{"formula": "ZrRuFeSn", "sg": "F-43m, #216", "xc": "DFT-r2SCAN", "lattice constant a [Å]": 6.333}